cubic PbTiO3 [Pm-3m] by DFT-PBE -> m_h* (harmonic average over directions) 0.449 m_e